formula & method & remark & log10 of the forward reaction rate per site in s⁻¹ at unit coverages and 200 °C & log10 of the forward reaction rate per site in s⁻¹ at unit coverages and 300 °C & log10 of the forward reaction rate per site in s⁻¹ at unit coverages and 400 °C \\
\hline
surface reaction SiH4* + Cl* → SiH3* + HCl* on the Si-terminated CoSi2(111) surface & harmonic transition-state theory on r2SCAN+rVV10//rev-vdW-DF2 & the same calculation in rev-vdW-DF2 missed its lab check on barriers; an adsorbed state has a lower form, perhaps behind a barrier; only an estimate, as no saddle converged & 6.8 & 7.7 & 8.4 \\